r2SCAN gives a silicon vacancy defect in zircon-type ZrSiO₄ (net spin 2 μB at charge 0 and 1 μB at charge -1) (remark: the same atoms are lower as another defect; such values missed their lab check) an energy released on relaxing charge state 0 from the equilibrium geometry of charge state -1 to its own of 1.03 eV, a Huang–Rhys factor in charge state 0, starting from the geometry of charge state -1 of 26, an effective phonon energy ħΩ in charge state 0, along the 0/-1 configuration coordinate of 32 meV, an energy released on relaxing charge state -1 from the equilibrium geometry of charge state 0 to its own of 1.37 eV, a Huang–Rhys factor in charge state -1, starting from the geometry of charge state 0 of 33 and an effective phonon energy ħΩ in charge state -1, along the 0/-1 configuration coordinate of 36 meV.
r²SCAN on HSE06 geometries gives substitutional arsenic on the silicon site paired with a silicon-on-carbon antisite defect in 4H-carborundum (space group P6₃mc, No. 186) (4H polytype, charge 0, spin 1/2, on the hexagonal site of C and the quasi-cubic site of Si, about Cs symmetry, nucleus: Si with 3 Si at 2.16 to 2.18 Å and 1 As at 2.21 Å, part of the defect, 2.21 Å from the atom with the most spin) (remark: this charge is never the stable one) a net spin within the atom's Voronoi cell of -0.003 electrons.
r2SCAN predicts that an In atom (bonded to 5 O; 3.20 Å from the defect) at an O vacancy holding two H (charge 0; as two H on metals; the missing O was bonded to 1 Ga and 3 Zn; nearest metals Zn at 1.9 Å, Zn at 2.0 Å, Zn at 2.5 Å, Ga at 3.2 Å and Zn at 3.3 Å) in amorphous indium gallium zinc oxide with an atomic ratio of In:Ga:Zn = 2:1:3 (remark: not checked against measurements; a learned potential made the glass; with the core hole its sign may differ) has an initial-state contribution to the In 1s binding energy shift from the average over In atoms in the defect-free film of -0.25 eV and a defect-induced initial-state shift in the In 1s binding energy of the same atom of -0.51 eV.
r²SCAN+rVV10 on r²SCAN geometries gives an extra Rh atom in amorphous Al3O3N (charge +2, Fermi level at mid-gap, mean over cells' lowest sites) (remark: not checked against measurements; a learned potential made the glass) an incorporation energy with respect to bulk Rh of 3.62 eV and a solution energy relative to an isolated Rh atom of -2.17 eV.